Computed values

Calculations on [Cu(H₃SiO₄)(H₂O)] in water (linear, singlet, ligand bound by 1 O, protonated at O ×3; ligand, in any protonation state: silicate) with ωB97M-V/SMD//B3LYP-D4 with no outer waters yield a net atomic charge of copper from intrinsic atomic orbitals of 0.73 e, an intrinsic atomic orbital (IAO) charge of the H₃SiO₄ ligand of -0.84 e, an aqua ligand charge (IAO) of 0.11 e and a maximum hydrogen IAO charge of 0.446 e. Calculations on aqueous [Cu(C6H5O2)(H2O)3]⁺ (square pyramidal, doublet, ligand bound by 1 phenolic O and 1 phenolic OH, protonated at coordinated phenolic O; ligand, in any protonation state: catecholate) with ωB97M-V/SMD//B3LYP-D4 with no outer waters yield a net atomic charge of copper from intrinsic atomic orbitals of 1.45 e, an intrinsic atomic orbital charge on the catecholate ligand of -0.69 e, an average IAO charge per water ligand of 0.08 e, a maximum hydrogen IAO charge of 0.446 e and a N_α − N_β on Cu of 0.76. With ωB97M-V/SMD//B3LYP-D4 with no outer waters, we obtain for [Cu(CH₂N₅)(H₂O)₅]+ in aqueous media (octahedral, doublet, ligand bound by 1 ring N; ligand, in any protonation state: 5-aminotetrazolate) a net atomic charge of copper from intrinsic atomic orbitals of 1.43 e, an intrinsic atomic orbital charge on the 5-aminotetrazolate ligand of -0.70 e, an average IAO charge per water ligand of 0.06 e, a maximum hydrogen IAO charge of 0.441 e and a N_α − N_β on Cu of 0.77. With ωB97M-V/SMD//B3LYP-D4 with no outer waters, we obtain for [Cu(H₂NSO₃)(H₂O)₃] in water (roughly tetrahedral, singlet, ligand bound by 1 amide N; ligand, in any protonation state: sulfamate) a net atomic charge of copper from intrinsic atomic orbitals of 0.73 e, an intrinsic atomic orbital (IAO) charge of the H₂NSO₃ ligand of -0.79 e, an average IAO charge per water ligand of 0.02 e and a maximum hydrogen IAO charge of 0.435 e.